First-principles data

Li2AgPd (Fm-3m), (110) surface, 4.2 Å film; PET-OMat-S (machine-learned potential); E<sub>surf</sub> 0.71 J/m^2
wurtzite indium antimonide (10-10) surface, slab thickness = 8.0 Å; PET-MAD-S 1.6 (machine-learned potential); E<sub>surf</sub> 0.39 J/m^2
orthorhombic nickel germanide (010) surface, slab thickness = 5.1 Å; PET-OMat-S (machine-learned potential); E<sub>surf</sub> 1.33 J/m^2
TaReS2Te2 (Imm2), (110) surface, 5.1 Å film; MACE-MPA-0 (machine-learned potential); E<sub>surf</sub> 0.43 J/m^2
hcp rhodium metal (0001) surface, slab thickness = 15.2 Å; MEAM (force field); E<sub>surf</sub> 2.53 J/m^2
lithium hydride (LiH) (Fm-3m, cubic), (110)-oriented surface, slab thickness = 9.8 Å; PBE+D4; E<sub>surf</sub> 0.92 J/m^2
yttrium platinum bismuthide (YPtBi) (F-43m, cubic), (110)-oriented surface, slab thickness = 9.5 Å; PBEsol (remark: doubtful: it includes the strain energy of another functional's geometry); E<sub>surf</sub> 1.16 J/m^2
hafnium germanate (HfGeO<sub>4</sub>) (I-4m2, tetragonal), (100)-oriented surface, slab thickness = 3.9 Å; PBE; E<sub>surf</sub> 0.72 J/m^2
monoclinic GaAlO3 (C2/m), (100) surface, 17.5 Å film; PBE (remark: doubtful: it includes the strain energy of another functional's geometry); E<sub>surf</sub> 0.77 J/m^2
Heusler Ru<sub>2</sub>FeSn (110) surface, slab thickness = 4.3 Å; PBEsol; E<sub>surf</sub> 1.91 J/m^2
CoNiB2 (Pmn21), (100) surface, 4.5 Å film; PBEsol; E<sub>surf</sub> 3.16 J/m^2
magnesium oxide (MgO) (Fm-3m, cubic), (110)-oriented surface, slab thickness = 4.5 Å; SevenNet-l3i5+D3(BJ) (machine-learned potential); E<sub>surf</sub> 2.69 J/m^2; vs measured: MgO (Fm-3m): mean surface energy 1 J/m² (298 K, in vacuum or inert gas)
potassium chromium disulfide (KCrS<sub>2</sub>) (R-3m, rhombohedral), (11-20)-oriented surface, slab thickness = 5.4 Å; PBEsol; E<sub>surf</sub> 0.60 J/m^2
B3 aluminum phosphide (110) surface, slab thickness = 5.8 Å; CHGNet 0.3.0 (machine-learned potential); E<sub>surf</sub> 0.58 J/m^2
FeB-type lanthanum monosilicide (010) surface (Pnma, orthorhombic), slab thickness = 6.0 Å; r²SCAN (remark: doubtful: it includes the strain energy of another functional's geometry); E<sub>surf</sub> 0.92 J/m^2
ordered Mg<sub>0.5</sub>Zn<sub>0.5</sub>Se (11-20) surface (P3m1, trigonal), slab thickness = 4.1 Å; MACE-MPA-0 (machine-learned potential); E<sub>surf</sub> 0.29 J/m^2
orthorhombic magnesium germanium nitride (100) surface, slab thickness = 13.9 Å; LAK (remark: doubtful: it includes the strain energy of another functional's geometry); E<sub>surf</sub> 1.83 J/m^2
TiNiSi (100) surface (P4/nmm, tetragonal), slab thickness = 5.4 Å; MACE-MPA-0 (machine-learned potential); E<sub>surf</sub> 2.32 J/m^2
MgCd<sub>2</sub>SeTe<sub>2</sub> (010) surface (Cm, monoclinic), slab thickness = 11.2 Å; PBE (remark: doubtful: it includes the strain energy of another functional's geometry); E<sub>surf</sub> 0.25 J/m^2
MnCoSi (010) surface (Pnma, orthorhombic), slab thickness = 7.1 Å; r²SCAN (remark: doubtful: it includes the strain energy of another functional's geometry); E<sub>surf</sub> 2.24 J/m^2
sphalerite (zinc sulphide), (110)-oriented surface, slab thickness = 13.3 Å; RPBE; E<sub>surf</sub> 0.42 J/m^2
gold (Au) (Fm-3m, cubic), (311)-oriented surface, slab thickness = 3.7 Å; PBE (remark: doubtful: it includes the strain energy of another functional's geometry); E<sub>surf</sub> 0.94 J/m^2; vs measured: Au (Fm-3m): mean surface energy 1.37 J/m² (measurement temperature uncertain)
Sn2Sb2Se5 (Cm), (010) surface, 11.8 Å film; WC; E<sub>surf</sub> 0.25 J/m^2
ordered Mg<sub>0.5</sub>Zn<sub>0.5</sub>O (100) surface (C2/m, monoclinic), slab thickness = 12.9 Å; MACE-MPA-0 (machine-learned potential); E<sub>surf</sub> 0.70 J/m^2